Simulation summary

gaseous ZrH(vinyl)3, name: hydridotrivinylzirconium by ωB97X-D3(BJ) -> distance from central Zr to ligand H 1.890 Å, distance from central Zr to ligand C 2.174 Å, ∠C–Zr–C 102 °, C-Zr-H bond angle 116 °